Relaxed structures from a DFT study of a Si vacancy near the interface of nitrided SiO2 on the polar faces of 4H-SiC

They can include metastable forms and reference structures, such as a clean host or a free molecule. Learned potentials proposed many of the starting structures, and made any amorphous part.

A periodic cell (C83H3N13O62Si121, charge -1, net moment 1 μB), relaxed in r2SCAN:
282
Lattice="11.0972 0 0 -0.4268 11.089 0 -0.4669 -0.38 26.8402" pbc="T T T"
C 7.991 0.712 0.541
C 2.03 2.072 0.718
C 3.291 7.299 0.7
C 0.212 7.961 0.69
C 10.133 2.952 0.798
C 6.342 6.527 0.761
N 5.011 1.391 0.922
C 1.221 5.072 0.865
N 8.382 8.799 0.887
N 5.412 9.577 0.867
N 2.456 10.262 0.943
N 10.55 10.983 0.898
N 7.1 3.622 0.971
N 4.199 4.298 0.973
N 9.257 5.838 1.005
Si 9.734 1.147 1.31
Si 5.032 7.865 1.287
Si 2 8.564 1.337
Si 10.052 9.302 1.301
Si 7.11 10.019 1.257
Si 1.583 0.336 1.366
Si 6.687 1.915 1.35
Si 3.763 2.602 1.364
Si 0.768 3.346 1.428
Si 8.782 4.15 1.434
Si 5.848 4.79 1.442
Si 2.95 5.528 1.433
Si 8.055 7.089 1.405
Si 4.146 10.77 1.364
Si -0.151 6.264 1.47
C 9.691 1.147 3.212
C 6.719 1.87 3.238
C 5.001 7.786 3.2
C 2.001 8.51 3.231
C 10.135 9.252 3.211
C 7.138 10.042 3.185
C 4.151 10.746 3.248
C 1.586 0.391 3.251
C 3.72 2.605 3.257
C 0.753 3.349 3.292
C 8.84 4.103 3.298
C 5.863 4.842 3.304
C 2.89 5.578 3.296
C -0.11 6.302 3.318
C 7.988 7.071 3.278
Si 8.848 10.499 3.849
Si 6.286 0.154 3.879
Si 3.297 0.883 3.893
Si 0.309 1.619 3.886
Si 8.415 2.368 3.888
Si 5.435 3.103 3.9
Si 2.462 3.843 3.916
Si 10.556 4.578 3.927
Si 7.565 5.342 3.925
Si 4.591 6.077 3.912
Si 1.6 6.801 3.915
Si 9.7 7.552 3.91
Si 6.708 8.31 3.865
Si 3.719 9.019 3.87
Si 0.731 9.751 3.879
C 6.289 0.153 5.775
C 3.303 0.888 5.782
C 0.311 1.624 5.772
C 8.423 2.369 5.777
C 5.444 3.108 5.783
C 2.459 3.851 5.795
C 10.559 4.59 5.803
C 7.567 5.339 5.801
C 4.59 6.078 5.795
C 1.6 6.807 5.801
C 9.701 7.551 5.793
C 6.706 8.295 5.77
C 3.723 9.017 5.774
C 0.741 9.749 5.771
C 8.851 10.492 5.753
Si 1.595 0.385 6.396
Si 9.7 1.127 6.387
Si 6.719 1.875 6.413
Si 3.74 2.617 6.409
Si 0.746 3.354 6.406
Si 8.845 4.102 6.409
Si 5.862 4.838 6.425
Si 2.887 5.58 6.426
Si -0.113 6.325 6.424
Si 7.992 7.064 6.42
Si 5.004 7.798 6.429
Si 2.021 8.528 6.434
Si 10.135 9.268 6.42
Si 7.141 10.013 6.404
Si 4.154 10.743 6.413
C 1.599 0.382 8.267
C 9.698 1.126 8.257
C 6.721 1.88 8.298
C 3.748 2.623 8.28
C 0.746 3.359 8.279
C 8.842 4.111 8.279
C 5.86 4.836 8.31
C 2.89 5.583 8.3
C -0.111 6.336 8.302
C 7.999 7.059 8.307
C 5.005 7.791 8.316
C 2.027 8.529 8.324
C 10.143 9.27 8.312
C 7.144 10.01 8.291
C 4.156 10.743 8.302
Si -0.109 -0.084 8.916
Si 7.999 0.643 8.927
Si 5.011 1.383 8.93
Si 2.046 2.102 8.87
Si 10.106 2.856 8.862
Si 7.146 3.61 8.936
Si 1.181 5.114 8.899
Si 9.29 5.828 8.941
Si 6.291 6.562 8.948
Si 8.429 8.787 8.937
Si 5.437 9.508 8.946
Si 4.153 4.347 8.955
Si 3.295 7.303 9.008
Si 0.338 8.047 9.001
Si 2.447 10.246 8.961
C 2.05 2.106 10.715
C 10.098 2.856 10.711
C -0.115 -0.065 10.794
C 7.997 0.646 10.822
C 5.013 1.391 10.819
C 7.157 3.611 10.83
C 1.182 5.124 10.763
C 9.306 5.823 10.846
C 6.314 6.55 10.836
C 8.427 8.794 10.816
C 5.432 9.496 10.84
C 2.451 10.3 10.843
C 4.155 4.341 10.869
C 3.285 7.3 10.886
C 0.324 8.049 10.926
Si 0.747 3.352 11.146
Si 1.587 0.418 11.448
Si 9.715 1.157 11.422
Si 6.713 1.885 11.436
Si 3.706 2.603 11.447
Si 8.884 4.085 11.434
Si 8.024 7.072 11.445
Si 4.156 10.75 11.439
Si 5.878 4.834 11.476
Si 2.86 5.595 11.481
Si -0.077 6.311 11.496
Si 4.994 7.741 11.467
Si 10.138 9.312 11.464
Si 7.139 10.006 11.454
Si 1.922 8.753 11.829
C 0.741 3.304 12.874
C 0.629 9.91 13.194
C 9.717 1.187 13.325
C 6.684 1.874 13.306
C 8.068 7.097 13.314
C 7.153 10.009 13.344
C 4.146 10.685 13.325
C 1.521 0.307 13.39
C 3.671 2.548 13.361
C 8.908 4.058 13.362
C 5.916 4.82 13.389
C 5.008 7.697 13.387
C 10.256 9.413 13.361
C 2.858 5.488 13.46
C -0.088 6.267 13.459
Si 3.601 8.904 13.677
Si 6.263 0.133 13.94
Si 0.356 1.777 13.873
Si 8.398 2.359 13.928
Si 2.222 3.653 13.89
Si -0.379 4.323 13.912
Si 7.676 5.357 13.916
Si 3.282 0.778 13.984
Si 5.417 3.103 13.983
Si 9.772 7.665 14.01
Si 6.722 8.272 13.968
Si 8.87 10.566 13.965
Si 4.596 5.968 14.069
Si 1.501 6.323 14.333
C 0.748 3.255 15.198
O 3.149 8.703 15.224
O 7.882 5.45 15.538
H 6.716 8.266 15.45
O 3.624 0.905 15.607
O 8.369 2.196 15.569
O 8.569 10.756 15.594
N 6.299 0.39 15.686
N 5.343 3.075 15.743
O 4.573 5.672 15.71
N 9.523 7.742 15.716
N 1.527 6.652 15.989
Si 7.92 0.749 16.194
N 0.684 9.43 16.223
Si 5.032 1.425 16.27
H 0.739 3.226 16.287
Si 1.976 8.423 16.311
Si 8.945 6.29 16.428
Si 4.991 4.462 16.736
O 10.257 5.315 16.707
Si -0.635 8.702 16.87
Si 0.482 6.117 17.275
O 2.753 8.281 17.743
O 7.909 0.857 17.777
O 3.868 3.887 17.807
O 6.084 5.111 17.758
O 8.182 6.713 17.76
O 4.889 1.483 17.891
O -0.145 7.477 17.891
O 9.562 9.503 17.988
Si 6.844 6.305 18.538
Si 3.94 2.535 18.715
O 1.084 5.486 18.665
O 5.938 7.64 18.696
O 0.242 0.52 18.787
O 2.469 1.895 18.875
Si 7.605 0.386 19.28
Si 2.505 8.761 19.256
O 2.061 10.316 19.267
O 6.044 10.308 19.323
Si 9.941 10.393 19.264
Si 1.704 0.622 19.474
Si 5.533 8.81 19.739
O 8.996 -0.146 19.868
O 7.399 5.795 19.964
Si 0.65 6.333 20.024
O 1.463 7.761 20.021
O 3.946 8.756 19.993
O 7.318 1.736 20.124
O 4.527 2.756 20.201
O 10.111 6.184 20.175
O -0.429 9.745 20.608
Si 8.767 5.495 20.775
O 8.875 3.864 20.875
O 1.449 0.776 21.09
O 6.221 8.425 21.148
Si 7.842 2.696 21.33
O 1.172 5.648 21.41
Si 5.056 2.601 21.715
Si 0.198 10.656 21.816
O 6.468 3.386 21.874
O 5.391 1.069 22.153
O 8.542 6.1 22.249
O 7.614 10.374 22.181
O 8.555 1.817 22.495
Si 6.592 9.181 22.509
O 10.527 0.12 22.741
O 3.922 3.12 22.732
O 1.227 9.902 22.823
Si 8.961 0.328 22.988
Si 1.266 5.788 23.005
O 5.298 9.807 23.243
O 2.329 6.92 23.45
Si 5.265 0.232 23.531
Si 7.703 6.584 23.515
O 7.29 8.131 23.476
O 1.79 4.381 23.583
O 6.379 5.668 23.683
O -0.124 6.152 23.736
O 3.707 0.214 23.889
Si 3.152 3.661 24.034
Si 2.017 10.353 24.169
O 8.635 0.019 24.566
O 4.577 7.309 24.686
O 6.142 0.862 24.765
O 4.176 4.67 24.777
Si 5.273 5.849 24.835
O 8.613 6.528 24.833
Si 2.98 7.521 24.791
O 2.558 9.053 24.94
O 1.492 0.126 25.143
O 2.638 2.524 25.063
Si 10.111 6.06 25.103
O -0.059 2.16 25.209
O 8.267 2.374 25.346
Si 7.604 0.868 25.503
O 9.985 4.473 25.459
Si 1.415 1.652 25.686
Si 9.732 2.917 25.821
O 2.527 6.7 26.125
O -0.293 7.157 26.119
O 6.11 5.86 26.211
H 0.8 4.7 26.615

A periodic cell (C83H3N13O62Si121, charge +2), relaxed in HSE06:
282
Lattice="11.0972 0 0 -0.4268 11.089 0 -0.4669 -0.38 26.8402" pbc="T T T"
C 7.988 0.7 0.565
C 2.033 2.062 0.728
C 3.29 7.294 0.707
C 0.206 7.946 0.695
C 10.13 2.94 0.819
C 6.339 6.518 0.767
C 1.215 5.06 0.885
N 8.374 8.788 0.916
N 5.407 9.567 0.897
N 10.545 10.971 0.923
N 5.008 1.377 0.954
N 7.096 3.608 0.999
N 4.196 4.285 1.001
N 9.248 5.825 1.037
N 2.453 10.25 0.968
Si 9.73 1.135 1.321
Si 5.029 7.855 1.301
Si 1.993 8.551 1.345
Si 10.047 9.288 1.309
Si 7.104 10.008 1.272
Si 1.579 0.326 1.37
Si 6.684 1.902 1.367
Si 3.761 2.59 1.378
Si 0.767 3.332 1.437
Si 8.776 4.136 1.448
Si 2.948 5.518 1.438
Si 8.047 7.078 1.42
Si 4.141 10.759 1.381
Si 5.844 4.779 1.452
Si -0.16 6.25 1.481
C 9.685 1.133 3.231
C 4.995 7.774 3.22
C 1.993 8.498 3.247
C 10.127 9.239 3.227
C 7.13 10.029 3.206
C 1.58 0.38 3.266
C 6.712 1.856 3.262
C 3.715 2.592 3.279
C 0.748 3.334 3.309
C 8.832 4.088 3.319
C 5.858 4.83 3.323
C 2.885 5.566 3.311
C -0.119 6.288 3.336
C 7.978 7.058 3.3
C 4.144 10.733 3.272
Si 6.28 0.14 3.888
Si 3.289 0.87 3.896
Si 0.301 1.605 3.887
Si 8.409 2.353 3.896
Si 5.431 3.09 3.904
Si 2.456 3.832 3.917
Si 10.548 4.561 3.925
Si 7.559 5.33 3.931
Si 4.585 6.065 3.914
Si 1.592 6.787 3.912
Si 9.689 7.538 3.91
Si 6.699 8.299 3.872
Si 3.712 9.005 3.87
Si 0.723 9.739 3.875
Si 8.838 10.486 3.851
C 6.281 0.137 5.798
C 3.294 0.874 5.799
C 0.301 1.607 5.788
C 8.414 2.351 5.796
C 5.44 3.094 5.799
C 2.45 3.837 5.808
C 10.548 4.569 5.809
C 7.56 5.326 5.819
C 4.583 6.065 5.809
C 1.588 6.789 5.808
C 9.687 7.535 5.803
C 6.695 8.283 5.79
C 3.712 9.004 5.785
C 0.727 9.735 5.782
C 8.836 10.479 5.766
Si 1.583 0.37 6.38
Si 9.688 1.11 6.383
Si 6.711 1.859 6.416
Si 3.736 2.604 6.397
Si 0.735 3.339 6.393
Si 8.834 4.083 6.404
Si 5.856 4.825 6.42
Si 2.879 5.566 6.413
Si -0.129 6.302 6.402
Si 7.979 7.052 6.421
Si 4.995 7.785 6.422
Si 2.009 8.51 6.407
Si 10.115 9.254 6.398
Si 7.132 9.997 6.412
Si 4.147 10.728 6.404
C 1.587 0.368 8.287
C 9.688 1.104 8.276
C 6.711 1.86 8.318
C 3.746 2.61 8.285
C 0.733 3.343 8.286
C 8.83 4.085 8.287
C 5.853 4.824 8.318
C 2.879 5.568 8.305
C -0.135 6.305 8.288
C 7.982 7.047 8.329
C 4.99 7.782 8.328
C 2.003 8.507 8.319
C 10.119 9.252 8.306
C 7.133 9.993 8.323
C 4.149 10.728 8.317
Si 2.045 2.109 8.825
Si -0.135 -0.116 8.884
Si 7.99 0.628 8.941
Si 5.004 1.37 8.933
Si 10.094 2.836 8.859
Si 7.133 3.593 8.934
Si 4.151 4.335 8.94
Si 1.164 5.1 8.879
Si 9.266 5.8 8.928
Si 6.27 6.549 8.944
Si 0.29 8.013 8.93
Si 2.447 10.22 8.902
Si 3.285 7.285 8.96
Si 8.418 8.771 8.951
Si 5.427 9.497 8.955
C 2.066 2.104 10.709
C 10.096 2.822 10.72
C 1.166 5.103 10.75
C -0.112 -0.119 10.833
C 4.997 1.369 10.839
C 7.139 3.594 10.836
C 9.267 5.788 10.838
C 6.265 6.552 10.846
C 0.275 7.992 10.843
C 8.008 0.631 10.852
C 4.148 4.338 10.856
C 3.259 7.293 10.891
C 8.439 8.78 10.871
C 5.417 9.496 10.871
C 2.429 10.214 10.863
Si 1.6 0.409 11.107
Si 0.73 3.34 11.133
Si 9.728 1.138 11.45
Si 6.712 1.87 11.444
Si 8.867 4.049 11.434
Si 7.984 7.037 11.429
Si 3.729 2.613 11.457
Si 5.868 4.825 11.476
Si 2.845 5.548 11.479
Si -0.128 6.252 11.476
Si 4.976 7.762 11.499
Si 1.933 8.491 11.495
Si 10.163 9.245 11.491
Si 7.135 10 11.474
Si 4.141 10.74 11.468
C 0.781 3.306 12.861
C 6.704 1.866 13.315
C 7.975 7.039 13.292
C 9.832 1.117 13.36
C 3.7 2.638 13.364
C 8.918 4.011 13.357
C 5.904 4.83 13.391
C 2.835 5.52 13.413
C -0.141 6.198 13.445
C 4.917 7.744 13.419
C 1.783 8.516 13.431
C 7.143 9.997 13.365
C 4.048 10.732 13.364
C 10.301 9.238 13.456
Si 0.494 1.838 13.927
Si 8.449 2.316 13.935
Si 2.242 3.769 13.874
Si -0.362 4.333 13.891
Si 7.661 5.296 13.919
Si 3.609 9.003 13.943
Si 6.241 0.16 13.965
Si 3.262 0.974 14.046
Si 5.446 3.125 14.005
Si 9.649 7.49 13.953
Si 6.677 8.259 13.981
Si 8.874 10.52 14.006
Si 4.557 5.967 14.064
Si 1.54 6.65 14.104
C 0.565 9.114 14.136
C 0.797 3.341 15.184
O 7.936 5.401 15.531
H 6.684 8.229 15.459
N 0.642 9.194 15.485
O 8.411 2.154 15.565
N 9.418 7.728 15.642
O 3.468 8.922 15.56
O 8.547 10.711 15.614
N 6.279 0.412 15.696
O 3.609 0.995 15.651
O 4.541 5.669 15.694
N 5.374 3.105 15.757
N 1.644 6.732 15.872
Si 7.907 0.74 16.211
Si 2.12 8.371 16.242
Si 5.043 1.477 16.317
H 0.792 3.294 16.271
Si 8.956 6.261 16.437
Si 10.384 8.734 16.631
Si 5.013 4.498 16.75
O 10.349 5.412 16.665
Si 0.579 6.224 17.185
O -0.011 7.676 17.629
O 6.129 5.18 17.707
O 9.929 9.792 17.73
O 7.879 0.878 17.777
O 3.923 3.938 17.844
O 8.234 6.735 17.762
O 2.361 8.668 17.761
O 4.875 1.525 17.921
O 1.133 5.676 18.609
Si 6.881 6.335 18.551
O 5.991 7.675 18.689
Si 3.997 2.607 18.79
O 0.281 0.719 18.857
O 2.506 2.045 19.02
Si 10.049 10.501 19.196
Si 7.615 0.346 19.277
O 5.994 10.336 19.299
Si 2.401 8.929 19.352
O 2.082 10.501 19.495
Si 1.701 0.814 19.646
Si 5.507 8.834 19.718
O 8.557 10.713 19.68
O 3.908 8.729 19.846
O 7.442 5.79 19.947
Si 0.664 6.391 20.044
O 1.382 7.866 20.033
O 10.132 6.207 20.114
O 7.47 1.68 20.158
O 4.659 2.806 20.233
O -0.359 9.854 20.542
O 8.947 3.864 20.845
Si 8.81 5.488 20.766
O 1.347 0.936 21.227
O 6.124 8.475 21.151
Si 7.951 2.681 21.35
O 1.197 5.704 21.402
Si 5.155 2.615 21.762
O 6.583 3.368 21.894
Si 0.195 10.694 21.85
O 7.583 10.421 22.125
O 5.454 1.075 22.179
O 8.581 6.084 22.234
O 8.678 1.818 22.509
Si 6.587 9.211 22.498
O 10.497 -0.02 22.801
O 4.019 3.131 22.765
O 1.275 9.935 22.787
Si 8.948 0.3 23.009
Si 1.303 5.788 23.013
O 5.334 9.825 23.299
O 7.353 8.148 23.389
O 1.856 4.371 23.511
Si 7.737 6.6 23.492
O 2.347 6.927 23.467
Si 5.286 0.249 23.563
O 6.404 5.707 23.691
O -0.084 6.109 23.761
O 3.724 0.232 23.876
Si 3.199 3.671 24.038
Si 2.038 10.371 24.159
O 8.574 -0.015 24.565
O 4.591 7.327 24.702
O 6.125 0.889 24.812
O 4.196 4.695 24.79
Si 5.296 5.872 24.843
O 8.647 6.558 24.806
Si 2.997 7.538 24.804
O 2.563 9.069 24.929
O 1.511 0.147 25.127
O 2.65 2.553 25.073
Si 10.125 6.053 25.111
O -0.044 2.178 25.231
O 8.284 2.348 25.366
Si 7.593 0.862 25.525
O 9.963 4.477 25.493
Si 1.433 1.666 25.684
Si 9.737 2.914 25.837
O 2.542 6.73 26.145
O -0.295 7.138 26.148
O 6.112 5.875 26.231
H 0.786 4.687 26.636

A periodic cell (C83H3N13O62Si121, charge +1, net moment 1 μB), relaxed in HSE06:
282
Lattice="11.0972 0 0 -0.4268 11.089 0 -0.4669 -0.38 26.8402" pbc="T T T"
C 7.991 0.698 0.565
C 2.037 2.06 0.728
C 3.293 7.292 0.708
C 0.208 7.943 0.696
C 10.133 2.938 0.82
C 6.341 6.516 0.769
C 1.219 5.058 0.884
N 8.377 8.785 0.915
N 5.411 9.564 0.896
N 10.549 10.968 0.921
N 5.012 1.375 0.953
N 7.1 3.606 0.998
N 4.2 4.283 0.999
N 9.251 5.822 1.035
N 2.456 10.247 0.965
Si 9.734 1.132 1.326
Si 5.032 7.853 1.307
Si 1.996 8.548 1.349
Si 10.05 9.286 1.314
Si 7.108 10.005 1.278
Si 1.583 0.323 1.374
Si 6.687 1.9 1.373
Si 3.766 2.587 1.383
Si 0.771 3.33 1.441
Si 2.951 5.516 1.442
Si 8.05 7.075 1.425
Si 4.145 10.756 1.385
Si 8.779 4.134 1.454
Si 5.848 4.777 1.457
Si -0.157 6.248 1.485
C 9.688 1.131 3.231
C 4.999 7.771 3.221
C 1.997 8.494 3.245
C 10.13 9.236 3.227
C 7.134 10.026 3.207
C 1.584 0.377 3.264
C 6.717 1.853 3.263
C 3.72 2.59 3.278
C 0.752 3.332 3.308
C 8.835 4.085 3.32
C 5.862 4.827 3.323
C 2.889 5.563 3.311
C -0.116 6.285 3.335
C 7.982 7.055 3.3
C 4.148 10.731 3.271
Si 6.284 0.137 3.893
Si 3.293 0.867 3.901
Si 0.305 1.602 3.892
Si 8.413 2.35 3.903
Si 5.435 3.087 3.91
Si 2.46 3.828 3.922
Si 10.552 4.558 3.931
Si 7.563 5.327 3.938
Si 4.589 6.062 3.92
Si 1.596 6.783 3.916
Si 9.693 7.535 3.916
Si 6.703 8.297 3.878
Si 3.715 9.003 3.876
Si 0.727 9.736 3.88
Si 8.843 10.484 3.858
C 6.285 0.134 5.797
C 3.298 0.871 5.795
C 0.306 1.604 5.785
C 8.419 2.347 5.797
C 5.444 3.091 5.799
C 2.455 3.833 5.808
C 10.552 4.565 5.81
C 7.565 5.323 5.821
C 4.586 6.062 5.81
C 1.592 6.785 5.806
C 9.692 7.533 5.804
C 6.7 8.281 5.79
C 3.716 9.001 5.784
C 0.732 9.732 5.778
C 8.841 10.476 5.767
Si 1.588 0.367 6.39
Si 9.697 1.107 6.396
Si 6.716 1.855 6.424
Si 3.74 2.599 6.405
Si 0.74 3.333 6.403
Si 8.84 4.079 6.412
Si 5.86 4.821 6.426
Si 2.881 5.562 6.42
Si -0.124 6.298 6.409
Si 7.984 7.049 6.428
Si 4.998 7.784 6.427
Si 2.012 8.508 6.414
Si 10.122 9.254 6.408
Si 7.137 9.996 6.419
Si 4.15 10.727 6.412
C 1.593 0.363 8.274
C 9.699 1.1 8.28
C 6.717 1.856 8.321
C 3.75 2.605 8.283
C 0.739 3.336 8.285
C 8.836 4.08 8.291
C 5.857 4.821 8.319
C 2.882 5.563 8.307
C -0.13 6.299 8.291
C 7.987 7.045 8.33
C 4.994 7.781 8.328
C 2.006 8.504 8.312
C 10.126 9.253 8.305
C 7.138 9.992 8.325
C 4.151 10.726 8.313
Si 2.047 2.089 8.848
Si -0.11 -0.115 8.916
Si 8.002 0.627 8.949
Si 5.005 1.365 8.939
Si 10.104 2.829 8.871
Si 7.138 3.588 8.94
Si 4.152 4.327 8.943
Si 1.167 5.087 8.888
Si 9.271 5.796 8.932
Si 6.274 6.547 8.947
Si 0.296 8.012 8.931
Si 2.441 10.224 8.922
Si 3.285 7.285 8.959
Si 8.427 8.771 8.954
Si 5.428 9.499 8.959
C 2.07 2.092 10.7
C 10.105 2.82 10.73
C -0.091 -0.117 10.831
C 4.997 1.366 10.842
C 7.144 3.592 10.839
C 1.167 5.093 10.759
C 9.27 5.786 10.838
C 6.269 6.551 10.845
C 0.279 7.991 10.84
C 2.436 10.206 10.831
C 8.017 0.632 10.858
C 4.153 4.336 10.854
C 3.263 7.288 10.885
C 8.443 8.779 10.871
C 5.421 9.497 10.872
Si 0.749 3.317 11.156
Si 1.628 0.41 11.36
Si 6.712 1.865 11.446
Si 8.874 4.044 11.438
Si 7.987 7.038 11.427
Si 9.754 1.126 11.462
Si 3.712 2.608 11.455
Si 5.869 4.822 11.474
Si 2.848 5.546 11.474
Si -0.124 6.254 11.472
Si 4.978 7.763 11.494
Si 1.943 8.503 11.48
Si 10.171 9.26 11.482
Si 7.138 10.001 11.473
Si 4.124 10.733 11.466
C 0.785 3.287 12.889
C 6.704 1.866 13.316
C 7.973 7.04 13.291
C 9.851 1.12 13.38
C 3.686 2.64 13.366
C 8.918 4.013 13.362
C 5.901 4.828 13.39
C 2.837 5.531 13.406
C -0.145 6.204 13.434
C 4.917 7.749 13.413
C 1.78 8.518 13.425
C 7.14 10.002 13.365
C 4.022 10.742 13.368
C 10.302 9.241 13.453
Si 8.457 2.313 13.935
Si 2.241 3.786 13.883
Si -0.357 4.34 13.894
Si 7.658 5.296 13.916
Si 9.65 7.495 13.942
Si 3.604 9.012 13.933
Si 6.22 0.161 13.958
Si 3.166 0.982 14.045
Si 0.547 1.84 14.02
Si 5.433 3.118 13.996
Si 6.676 8.264 13.974
Si 8.877 10.528 14.005
Si 4.555 5.973 14.055
Si 1.534 6.654 14.09
C 0.567 9.119 14.125
C 0.792 3.427 15.211
O 7.923 5.415 15.533
H 6.682 8.228 15.452
N 0.648 9.207 15.48
O 3.597 0.994 15.649
O 8.402 2.155 15.568
N 9.422 7.737 15.637
O 3.473 8.911 15.554
O 8.537 10.706 15.617
N 6.269 0.409 15.694
O 4.539 5.674 15.691
N 5.366 3.104 15.754
N 1.63 6.733 15.863
Si 7.895 0.738 16.2
Si 2.12 8.368 16.227
Si 5.025 1.473 16.301
H 0.794 3.426 16.299
Si 8.938 6.284 16.434
Si 10.393 8.747 16.617
Si 5.006 4.496 16.737
O 10.32 5.43 16.696
Si 0.567 6.233 17.175
O -0.008 7.692 17.627
O 6.119 5.178 17.707
O 9.948 9.808 17.724
O 7.871 0.875 17.771
O 3.919 3.942 17.842
O 8.202 6.771 17.75
O 2.385 8.633 17.754
O 4.867 1.523 17.913
Si 6.861 6.343 18.541
O 1.126 5.684 18.603
O 5.95 7.668 18.701
Si 3.99 2.605 18.774
O 0.245 0.748 18.881
O 2.495 2.05 19.011
Si 10.037 10.507 19.192
Si 7.604 0.338 19.263
Si 2.386 8.929 19.334
O 5.976 10.336 19.297
O 2.043 10.5 19.446
Si 1.687 0.821 19.632
Si 5.484 8.839 19.721
O 8.537 10.688 19.669
O 7.435 5.799 19.937
O 3.886 8.756 19.87
Si 0.656 6.398 20.032
O 1.368 7.875 20.032
O 10.123 6.211 20.11
O 7.468 1.669 20.154
O 4.646 2.792 20.226
O -0.371 9.864 20.544
O 8.936 3.863 20.829
Si 8.8 5.489 20.753
O 1.367 0.931 21.224
O 6.114 8.483 21.151
Si 7.943 2.679 21.337
O 1.187 5.712 21.395
Si 5.147 2.608 21.751
Si 0.196 10.7 21.846
O 6.574 3.366 21.879
O 7.592 10.418 22.126
O 5.454 1.072 22.179
O 8.574 6.072 22.228
O 8.669 1.823 22.504
Si 6.591 9.212 22.496
O 10.501 0.003 22.798
O 4.016 3.126 22.76
O 1.269 9.936 22.787
Si 8.949 0.307 23.007
Si 1.298 5.79 23.005
O 5.345 9.827 23.307
O 7.355 8.142 23.38
O 1.855 4.371 23.497
Si 7.737 6.593 23.487
O 2.342 6.927 23.465
Si 5.29 0.25 23.565
O 6.402 5.703 23.69
O -0.087 6.106 23.759
O 3.726 0.227 23.873
Si 3.195 3.67 24.03
Si 2.037 10.371 24.157
O 8.575 -0.011 24.562
O 4.589 7.325 24.688
O 6.127 0.893 24.812
O 4.193 4.695 24.781
Si 5.293 5.871 24.841
O 8.647 6.554 24.8
Si 2.995 7.536 24.802
O 2.562 9.067 24.924
O 1.513 0.149 25.124
O 2.646 2.554 25.065
Si 10.125 6.051 25.112
O -0.043 2.177 25.231
O 8.287 2.348 25.365
Si 7.595 0.862 25.53
O 9.964 4.474 25.489
Si 1.434 1.666 25.688
Si 9.739 2.912 25.842
O 2.549 6.729 26.143
O -0.295 7.137 26.146
O 6.106 5.877 26.229
H 0.79 4.685 26.635
